Calculated properties

We ran HSE06 hybrid DFT on Mn incorporated on the Hf sublattice (Mn_Hf) in HfZrO4 in Pc, No. 7 (polar orthorhombic phase, Hf and Zr in alternate (001) planes, charge 0, spin 3/2, about C1 symmetry, nucleus: Mn with 6 O at 1.85 to 2.06 Å, part of the defect and with the most spin) (remark: transition-metal guests' couplings missed their lab check; the orbital term is left out, and may be large) and found that its isotropic hyperfine constant a of ⁵⁵Mn is -124 MHz and its ⁵⁵Mn anisotropic hyperfine coupling b (A∥ = a + 2b) is 6.35 MHz.
When a pair made of Mn incorporated on the Ga sublattice and a vacant Ga site (Mn_Ga–Va_Ga) in GaN (charge 0, spin 5/2, about Cs symmetry, nucleus: Mn with 4 N at 1.72 to 1.98 Å, part of the defect and with the most spin) is calculated with PBEsol on HSE06 geometries (remark: transition-metal guests' couplings missed their lab check; may be spin-contaminated; not a gapped ground state in this method; the orbital term is left out, and may be large), the isotropic hyperfine constant a of ⁵⁵Mn is -51.8 MHz and the ⁵⁵Mn anisotropic hyperfine coupling b (A∥ = a + 2b) is -31.1 MHz.